| formula | space group | functional | remark | result |
|---|---|---|---|---|
| rhombohedral RbTlS2O8 | R32, no. 155 | r²SCAN | - | calculated widest gap near the Fermi level 4.155 eV; calculated gap between filled and empty levels 2.722 eV |
| tetragonal PdAuAgIn | I-4m2, no. 119 | HSE | doubtful: it includes the strain energy of another functional's geometry | formation energy -0.35 eV/atom |